Relaxed structures from a DFT study of Fe on In's site at the In core of the 90° Shockley partial in InP (F-43m)

They can include metastable forms and reference structures, such as a clean host or a free molecule. Learned potentials proposed many of the starting structures, and made any amorphous part.

The defect in the dipole's cell (FeIn287P288, charge +1, net moment 4 μB), relaxed in r2SCAN:
576
Lattice="20.4103 -20.5032 0.021 22.9027 20.5032 -0.0398 0 0 16.707" pbc="T T T"
In 23.621 -16.656 0.014
P 11.417 -10.671 0.023
P 28.302 -7.261 -0.003
In 8.963 -6.359 0.015
In 30.703 -6.431 0.019
P 30.782 -3.865 0.005
P 37.695 -3.93 -0.003
P 8.879 -3.793 0.016
In 3.969 -2.981 0.01
In 1.12 0.429 0.007
Fe 15.209 0.711 0.022
P 36.879 2.935 -0.008
P 17.418 6.418 -0.006
P 24.596 6.421 -0.01
P 31.882 6.358 0.038
In 34.306 7.248 -0.007
In 19.816 7.265 -0.012
In 27.018 7.268 -0.003
P 12.652 9.789 -0.016
P 19.834 9.819 -0.001
P 27.056 9.83 -0.007
In 15.044 10.629 0.027
In 22.23 10.687 -0.012
In 29.475 10.689 0.007
P 22.183 13.246 -0.017
P 29.451 13.256 -0.014
In 17.393 14.026 -0.007
In 24.588 14.102 -0.022
In 19.641 17.493 -0.032
P 3.551 -0.442 0.077
In 8.3 0.424 0.053
In 31.865 3.779 0.111
P 15.007 13.176 0.084
In 33.185 -3.087 0.286
P 33.934 -0.616 0.9
P 36.006 -0.629 1.742
In 11.683 0.643 1.845
P 12.738 -3.747 1.949
In 12.667 -6.329 2.036
In 15.241 -2.925 2.03
P 30.05 -0.499 2.001
P 15.67 -0.38 1.998
P 22.935 -0.43 2.049
In 18.134 0.431 2.041
In 25.378 0.446 1.985
In 40.853 0.448 2.04
P 11.406 3.128 2.043
In 6.757 3.903 2.044
In 9.057 7.295 2.033
In 23.228 17.51 2.05
P 22.85 20.057 2.048
P 17.627 -17.507 2.09
In 20.038 -16.647 2.096
P 19.913 -14.094 2.093
P 27.082 -14.057 2.07
In 15.03 -13.269 2.099
In 22.318 -13.24 2.092
P 15.036 -10.689 2.094
P 22.285 -10.684 2.086
P 29.448 -10.671 2.076
In 31.86 -9.898 2.084
In 10.211 -9.774 2.116
In 17.462 -9.825 2.093
In 24.683 -9.82 2.086
P 31.846 -7.361 2.089
P 17.516 -7.256 2.094
P 24.72 -7.266 2.081
P 10.224 -7.186 2.105
In 19.945 -6.406 2.086
In 27.119 -6.42 2.081
P 27.226 -3.862 2.069
P 5.232 -3.813 2.109
P 20.097 -3.846 2.087
In 36.515 -3.142 2.1
In 22.522 -2.971 2.072
In 29.623 -3.04 2.089
In 7.652 -2.915 2.139
In 4.814 0.434 2.132
P 4.401 2.977 2.076
P 18.471 2.98 2.062
P 25.701 2.992 2.055
In 35.545 3.718 2.079
In 20.876 3.849 2.066
In 28.158 3.823 2.068
In 13.823 3.914 2.067
P 35.507 6.316 2.069
P 13.839 6.449 2.072
P 20.994 6.405 2.078
P 28.239 6.39 2.079
In 30.673 7.235 2.13
In 16.243 7.259 2.086
In 23.397 7.278 2.078
P 16.242 9.803 2.11
P 23.434 9.837 2.078
P 30.702 9.817 2.095
In 18.635 10.659 2.088
In 25.845 10.697 2.079
P 18.586 13.211 2.09
P 25.815 13.26 2.071
In 20.972 14.084 2.074
In 28.231 14.127 2.077
P 20.841 16.641 2.057
In 34.226 -6.539 2.219
P 7.288 -0.367 2.249
P 33.033 2.883 2.248
P 34.167 -4.002 2.407
In 32.352 0.415 2.648
P 12.359 -0.48 3.999
In 28.827 0.427 4.033
In 37.089 0.426 3.991
In 11.61 -2.963 4.109
P 26.441 -0.44 4.12
P 39.57 -0.438 4.058
In 21.734 0.438 4.139
P 22.066 2.985 4.148
P 36.851 2.969 4.148
In 39.291 3.837 4.131
In 24.49 3.853 4.143
P 10.251 6.51 4.129
P 24.443 16.65 4.142
In 19.641 17.526 4.132
P 21.231 -17.519 4.183
In 23.629 -16.659 4.187
P 16.277 -14.106 4.181
P 23.507 -14.106 4.181
In 18.697 -13.247 4.18
In 25.898 -13.247 4.177
P 11.42 -10.684 4.195
P 18.676 -10.686 4.176
P 25.853 -10.697 4.173
In 28.247 -9.866 4.168
In 13.835 -9.777 4.175
In 21.09 -9.832 4.174
P 21.14 -7.273 4.169
P 28.248 -7.326 4.171
P 13.861 -7.19 4.156
In 30.661 -6.593 4.183
In 16.306 -6.355 4.168
In 23.545 -6.404 4.167
In 9.022 -6.26 4.199
P 30.642 -4.07 4.162
P 37.706 -3.904 4.201
P 16.414 -3.781 4.16
P 23.685 -3.848 4.158
P 9.046 -3.649 4.208
In 3.943 -2.989 4.187
In 18.888 -2.962 4.159
In 26.09 -2.986 4.155
P 3.559 -0.444 4.173
P 19.277 -0.42 4.164
In 1.147 0.434 4.151
In 14.739 0.457 4.212
P 29.353 2.946 4.178
P 14.935 3.003 4.153
P 7.87 3.108 4.16
In 17.336 3.849 4.162
In 10.238 3.983 4.177
P 31.877 6.349 4.242
P 17.408 6.401 4.177
P 24.607 6.416 4.158
In 34.309 7.232 4.164
In 12.659 7.287 4.163
In 19.806 7.256 4.168
In 27.028 7.276 4.162
P 12.644 9.824 4.168
P 19.829 9.81 4.173
P 27.075 9.846 4.162
In 15.052 10.616 4.207
In 22.225 10.68 4.167
In 29.497 10.724 4.175
P 22.177 13.237 4.161
P 29.502 13.306 4.161
In 17.396 14.044 4.185
In 24.579 14.094 4.156
In 31.848 3.77 4.331
P 15.028 13.154 4.26
In 8.358 0.594 4.408
In 32.927 -3.124 4.486
P 32.252 -0.635 5.125
In 10.828 0.597 5.724
P 30.172 -0.632 5.944
P 36.126 -0.502 6.137
In 40.827 0.433 6.148
P 17.525 -7.246 6.243
P 20.097 -3.842 6.236
In 29.583 -3.127 6.235
In 22.522 -2.973 6.244
P 22.919 -0.431 6.224
In 25.335 0.46 6.226
P 11.434 3.045 6.197
P 25.679 3.003 6.242
In 20.894 3.844 6.243
In 28.122 3.852 6.237
P 13.835 6.431 6.242
In 9.058 7.294 6.234
In 23.403 7.268 6.247
P 25.802 13.241 6.243
In 20.975 14.096 6.246
In 28.215 14.1 6.244
P 20.837 16.655 6.225
In 23.226 17.524 6.228
P 22.862 20.075 6.196
P 17.603 -17.518 6.263
In 20.02 -16.661 6.269
P 19.902 -14.104 6.271
P 27.08 -14.062 6.28
In 22.31 -13.25 6.27
In 15.073 -13.226 6.27
P 15.054 -10.659 6.258
P 22.277 -10.692 6.266
P 29.448 -10.668 6.262
In 31.856 -9.877 6.283
In 10.215 -9.778 6.283
In 17.478 -9.809 6.259
In 24.675 -9.829 6.26
P 24.706 -7.275 6.259
P 31.846 -7.338 6.294
P 10.229 -7.189 6.282
In 19.951 -6.4 6.251
In 27.107 -6.447 6.261
In 12.67 -6.319 6.271
P 27.189 -3.894 6.256
P 5.199 -3.849 6.268
P 12.74 -3.73 6.285
In 36.509 -3.05 6.274
In 7.606 -2.929 6.28
In 15.246 -2.921 6.288
P 6.996 -0.436 6.331
In 4.624 0.426 6.306
In 18.126 0.433 6.292
P 4.377 2.982 6.266
P 18.488 2.978 6.253
In 35.639 3.842 6.278
In 6.744 3.893 6.274
In 13.818 3.885 6.253
P 20.999 6.403 6.253
P 28.228 6.412 6.258
P 35.557 6.402 6.254
In 16.234 7.255 6.27
In 30.66 7.261 6.305
P 16.243 9.801 6.294
P 23.433 9.828 6.253
P 30.698 9.835 6.27
In 18.637 10.652 6.263
In 25.844 10.681 6.251
P 18.595 13.203 6.263
In 34.238 -6.529 6.364
P 15.665 -0.382 6.408
P 33.218 2.939 6.429
P 34.192 -3.985 6.482
In 33.845 0.463 6.82
P 10.558 -0.448 8.067
P 26.628 -0.428 8.242
In 29.119 0.436 8.183
In 37.366 0.403 8.17
In 28.273 -9.81 8.347
P 21.134 -7.259 8.346
P 13.896 -7.236 8.333
In 16.335 -6.399 8.344
In 23.544 -6.396 8.346
P 16.483 -3.844 8.333
P 23.689 -3.834 8.336
In 18.93 -2.988 8.338
In 26.097 -2.957 8.335
In 11.268 -2.919 8.274
P 19.369 -0.455 8.322
P 39.755 -0.452 8.284
In 21.771 0.443 8.314
P 36.88 2.935 8.346
P 7.931 2.982 8.334
P 22.074 2.991 8.335
P 29.386 2.977 8.305
P 15.01 3.109 8.341
In 10.285 3.903 8.295
In 17.386 3.909 8.345
In 24.49 3.867 8.334
In 39.295 3.851 8.326
P 10.253 6.448 8.306
P 24.599 6.422 8.343
In 34.305 7.246 8.347
In 12.652 7.261 8.33
In 19.837 7.287 8.344
P 12.648 9.799 8.338
P 27.052 9.826 8.346
In 22.239 10.696 8.341
P 29.439 13.243 8.341
P 22.184 13.253 8.337
In 17.394 14.028 8.347
In 24.589 14.105 8.333
P 24.456 16.661 8.317
In 19.642 17.495 8.322
P 21.217 -17.522 8.361
In 23.61 -16.656 8.369
P 16.281 -14.093 8.363
P 23.509 -14.098 8.361
In 18.7 -13.236 8.361
In 25.89 -13.199 8.353
P 11.416 -10.673 8.377
P 18.673 -10.673 8.354
P 25.872 -10.651 8.35
In 13.842 -9.807 8.354
In 21.088 -9.821 8.352
P 28.302 -7.258 8.352
In 8.949 -6.377 8.373
In 30.704 -6.432 8.372
P 30.783 -3.865 8.358
P 37.696 -3.927 8.351
P 8.851 -3.82 8.375
In 3.963 -2.981 8.365
P 3.542 -0.441 8.431
In 1.114 0.428 8.362
In 8.172 0.409 8.414
P 17.444 6.449 8.354
P 31.881 6.358 8.391
In 27.019 7.265 8.35
P 19.843 9.836 8.353
In 15.044 10.632 8.383
In 29.471 10.68 8.361
P 15.008 13.179 8.438
In 14.545 0.6 8.539
In 31.863 3.778 8.463
In 33.186 -3.087 8.639
P 33.934 -0.616 9.253
In 12.063 0.6 9.823
P 36.007 -0.628 10.095
P 12.756 -3.722 10.288
In 25.39 0.449 10.334
P 17.627 -17.507 10.446
P 19.912 -14.092 10.448
P 27.082 -14.062 10.425
In 22.318 -13.239 10.448
P 15.036 -10.69 10.448
P 22.284 -10.682 10.439
P 29.446 -10.671 10.429
In 31.858 -9.896 10.442
In 17.463 -9.825 10.446
In 24.682 -9.818 10.441
P 31.846 -7.359 10.444
P 17.517 -7.257 10.446
P 24.718 -7.262 10.434
In 19.944 -6.406 10.438
In 27.117 -6.416 10.435
In 12.673 -6.304 10.387
P 27.223 -3.858 10.422
P 20.098 -3.845 10.437
In 22.523 -2.967 10.424
In 29.621 -3.039 10.442
In 15.283 -2.932 10.402
P 30.044 -0.497 10.352
P 15.921 -0.446 10.439
P 22.951 -0.427 10.394
In 18.291 0.428 10.437
In 40.859 0.448 10.399
P 4.39 2.975 10.431
P 11.429 3.042 10.374
P 18.513 2.984 10.427
P 25.706 2.995 10.411
In 35.544 3.718 10.432
In 28.162 3.825 10.422
In 6.749 3.895 10.394
In 20.906 3.857 10.429
In 13.788 3.951 10.398
P 35.507 6.315 10.423
P 21.007 6.413 10.433
P 28.242 6.392 10.433
P 13.843 6.481 10.432
In 9.058 7.294 10.382
In 16.249 7.27 10.442
In 23.407 7.283 10.433
P 23.438 9.841 10.433
P 30.705 9.819 10.449
In 18.639 10.666 10.443
In 25.848 10.698 10.434
P 18.588 13.218 10.445
P 25.813 13.259 10.425
In 20.974 14.088 10.428
In 28.228 14.124 10.432
P 20.842 16.644 10.412
In 23.229 17.513 10.406
P 22.858 20.06 10.413
In 20.037 -16.647 10.453
In 15.03 -13.27 10.453
In 10.215 -9.769 10.47
P 10.233 -7.182 10.456
P 5.224 -3.819 10.463
In 36.516 -3.141 10.454
In 7.645 -2.923 10.5
In 4.786 0.431 10.501
In 30.676 7.237 10.484
P 16.247 9.813 10.465
In 34.226 -6.538 10.573
P 7.242 -0.384 10.633
P 33.031 2.884 10.601
P 34.167 -4 10.761
In 32.348 0.416 10.999
P 12.351 -0.424 12.209
In 37.088 0.427 12.345
In 11.646 -2.886 12.445
P 39.57 -0.437 12.413
In 28.826 0.429 12.388
P 21.233 -17.519 12.54
In 23.631 -16.66 12.545
P 16.276 -14.106 12.535
P 23.507 -14.106 12.536
In 18.696 -13.246 12.534
In 25.899 -13.248 12.529
P 11.421 -10.682 12.549
P 18.676 -10.685 12.53
P 25.853 -10.697 12.527
In 28.247 -9.866 12.521
In 13.834 -9.771 12.527
In 21.089 -9.83 12.528
P 21.138 -7.271 12.523
P 28.247 -7.325 12.524
P 13.862 -7.185 12.506
In 30.66 -6.591 12.538
In 16.312 -6.367 12.53
In 23.543 -6.401 12.521
In 9.032 -6.246 12.547
P 30.64 -4.068 12.515
P 16.433 -3.802 12.534
P 23.684 -3.844 12.513
In 3.945 -2.99 12.542
In 18.902 -2.968 12.52
In 26.089 -2.982 12.509
P 26.439 -0.435 12.478
In 1.155 0.434 12.521
In 14.748 0.408 12.515
In 21.806 0.44 12.514
P 29.354 2.948 12.534
P 14.935 2.975 12.461
P 22.083 2.991 12.516
P 36.851 2.97 12.502
P 7.879 3.096 12.502
In 17.324 3.837 12.506
In 39.291 3.838 12.486
In 24.502 3.86 12.504
In 10.254 3.965 12.452
P 17.411 6.394 12.526
P 24.614 6.421 12.515
P 10.254 6.498 12.471
In 34.309 7.234 12.518
In 12.656 7.289 12.521
In 19.807 7.254 12.519
In 27.034 7.281 12.518
P 12.643 9.827 12.527
P 19.83 9.809 12.526
P 27.08 9.85 12.517
In 22.226 10.68 12.521
In 29.502 10.73 12.528
P 22.178 13.237 12.516
P 29.511 13.313 12.513
In 17.396 14.045 12.54
In 24.58 14.095 12.511
P 24.444 16.651 12.498
In 19.641 17.526 12.488
P 37.706 -3.903 12.556
P 9.072 -3.638 12.553
P 3.57 -0.443 12.561
P 19.382 -0.439 12.556
P 31.878 6.351 12.596
In 15.052 10.618 12.56
P 15.028 13.155 12.615
In 31.849 3.771 12.685
In 32.926 -3.124 12.839
In 8.369 0.582 12.758
P 32.25 -0.634 13.477
In 10.889 0.642 13.975
P 30.171 -0.632 14.299
P 36.124 -0.502 14.489
In 40.825 0.433 14.504
P 11.425 3.079 14.519
P 17.604 -17.518 14.618
In 20.022 -16.661 14.625
P 19.902 -14.103 14.625
P 27.085 -14.065 14.631
In 15.072 -13.224 14.623
In 22.31 -13.25 14.624
P 15.053 -10.657 14.61
P 22.276 -10.692 14.619
P 29.449 -10.672 14.613
In 31.855 -9.876 14.64
In 10.217 -9.771 14.636
In 17.478 -9.813 14.617
In 24.674 -9.828 14.612
P 17.527 -7.251 14.607
P 24.706 -7.275 14.612
P 31.845 -7.337 14.65
P 10.234 -7.181 14.632
In 19.953 -6.404 14.61
In 27.107 -6.447 14.614
In 12.672 -6.304 14.616
P 27.188 -3.894 14.609
P 5.211 -3.844 14.621
P 20.103 -3.848 14.6
P 12.748 -3.716 14.625
In 29.582 -3.126 14.588
In 22.527 -2.974 14.604
In 36.507 -3.05 14.628
In 7.624 -2.939 14.618
In 15.254 -2.916 14.647
P 22.942 -0.435 14.614
In 18.145 0.422 14.621
In 25.351 0.462 14.597
P 4.393 2.981 14.62
P 18.472 2.974 14.605
P 25.685 3.005 14.604
In 20.879 3.842 14.598
In 35.638 3.842 14.632
In 6.761 3.891 14.614
In 13.822 3.851 14.551
In 28.126 3.856 14.595
P 13.841 6.406 14.591
P 20.996 6.401 14.606
P 28.231 6.415 14.614
P 35.557 6.403 14.608
In 9.063 7.289 14.574
In 16.232 7.251 14.613
In 23.401 7.268 14.602
P 16.242 9.797 14.646
P 23.433 9.828 14.607
P 30.701 9.84 14.624
In 18.636 10.648 14.615
In 25.845 10.683 14.605
P 18.595 13.199 14.617
P 25.807 13.244 14.597
In 20.974 14.094 14.601
In 28.222 14.103 14.595
P 20.838 16.653 14.579
In 23.226 17.522 14.583
P 22.858 20.073 14.555
In 34.237 -6.528 14.718
P 7.059 -0.438 14.723
P 15.685 -0.378 14.736
In 4.672 0.428 14.682
In 30.662 7.265 14.66
P 34.19 -3.985 14.836
P 33.218 2.939 14.783
In 33.843 0.463 15.173
P 10.801 -0.375 16.441
In 29.125 0.436 16.542
In 37.362 0.403 16.522
In 11.307 -2.911 16.634
P 39.749 -0.454 16.635
P 26.637 -0.431 16.61
In 10.277 3.926 16.608
P 21.225 -17.521 16.714
P 16.28 -14.092 16.716
P 23.511 -14.098 16.713
In 18.7 -13.237 16.715
In 25.892 -13.199 16.702
P 18.674 -10.675 16.71
P 25.872 -10.651 16.702
In 13.843 -9.805 16.706
In 21.089 -9.823 16.707
In 28.274 -9.814 16.698
P 21.137 -7.263 16.703
P 13.893 -7.233 16.682
In 16.332 -6.396 16.701
In 23.546 -6.399 16.702
P 16.48 -3.837 16.696
P 23.693 -3.838 16.694
In 18.93 -2.987 16.695
In 26.1 -2.959 16.691
P 19.337 -0.451 16.693
In 21.747 0.439 16.683
P 7.942 2.984 16.688
P 14.927 2.998 16.68
P 22.061 2.987 16.688
P 29.388 2.976 16.661
In 17.314 3.872 16.686
In 24.481 3.866 16.688
In 39.293 3.852 16.679
P 10.256 6.462 16.659
In 12.663 7.25 16.673
P 24.46 16.66 16.67
